DFT results

crystal  space group  functional  result
BaAuZn  P-6m2  r2SCAN meta-GGA  visible light transmittance of a 10 nm film 37 %; hyperbolic bandwidth 0.00 eV; interband ε_2 averaged over 800–2500 nm 28
RbCmO2  R-3m  r2SCAN meta-GGA  electron band mass 0.47 m0
B1 La3 N2 O3  Pnma  r2SCAN meta-GGA  C11 198 GPa; C12 93.3 GPa; C13 108 GPa; C22 222 GPa; C23 80.9 GPa; C33 213 GPa
Pt2Ge  P4/nmm  r2SCAN meta-GGA  hyperbolic bandwidth 0.00 eV; interband ε_2 averaged over 800–2500 nm 39
Cr3 In1 Mg2 S8  R-3m  r2SCAN meta-GGA  bulk modulus B 82 GPa
La2ScP3  P-3m1  r2SCAN meta-GGA  ΔE_f -1.72 eV/atom
NH4Fe(HCO2)Cl2  C2/c  r2SCAN+U+rVV10  ∂E_g/∂p -15.5 meV/GPa; theoretical ∂E_g/∂(ln V) 0.33 eV; theoretical direct band gap deformation potential ∂E_g,dir/∂ln V 0.30 eV; slope of ln(magnetic moment) vs. ln(volume) 0.00; K 21.3 GPa
HfZr5Rh6  C2/m  r2SCAN meta-GGA  rigidity modulus 59.2 GPa; Young modulus 160 GPa; Poisson's ratio (μ) 0.35; mass density 9.65 g cm⁻³; K 175 GPa; elastic anisotropy index Aᵁ 0.62
Si3 Yb1  I4/mmm  r2SCAN meta-GGA  ΔE_f -0.31 eV/atom
La3 Mn1 O6 S3 W1  P63/m  r2SCAN meta-GGA  size of the spin moment per manganese atom with spin-orbit interaction included 3.50 μ_B
EuCuGa3  I4mm  r2SCAN meta-GGA  plasma frequency ω_p 4.47 eV; √⟨v_F²⟩ 5.40 ×10⁵ m/s; λ × ρ_0 14.1 ×10⁻¹⁶ Ω m²; lowest plasma frequency ω_p 4.45 eV; largest intraband plasma frequency 4.50 eV; ρλ product along the best axis 13.7 ×10⁻¹⁶ Ω m²
Ca1 Fe2 Si2  I4/mmm  r2SCAN meta-GGA  imaginary part of the interband dielectric function at 0.5 eV 38; imaginary part of the interband dielectric function at 0.75 eV 38; imaginary part of the interband dielectric function at 1 eV 28; imaginary part of the interband dielectric function at 1.25 eV 25; imaginary part of the interband dielectric function at 1.5 eV 24; imaginary part of the interband dielectric function at 2 eV 18